Simulation summary

NH2 on an otherwise clean Au(111) surface (molecularly adsorbed at 0.86 per nm²) was studied in rev-vdW-DF2 (remark: the real surface's reconstruction is left out), where its shortest bond length between an N atom of the adsorbate and an Au atom of the surface equals 2.18 Å.